{"compound": "CdZn4S4Se", "space_group": "Imm2", "method": "r2SCAN", "mass density [g/cc]": 4.539, "average nearest-neighbour interatomic distance [Å]": 2.374, "cell length a [Å]": 3.905, "length of lattice vector b [Å]": 3.905, "c lattice constant [Å]": 27.88, "average distance from the Cd site to its 4 nearest neighbors [Å]": 2.524}
{"compound": "C15 MgZn2", "space_group": "Fd-3m", "method": "r2SCAN", "mass density [g/cc]": 5.350, "average nearest-neighbour interatomic distance [Å]": 2.720, "cell length a [Å]": 7.275, "average distance from the Zn site to its 6 nearest neighbors [Å]": 2.572, "experiment": "MgZn2 (η', distorted Ni2In (B8_2) type, P21/m): density = 4.34 g/cm³ (density from lattice constants, precipitate in Al-Zn-Mg alloy, electron diffraction)"}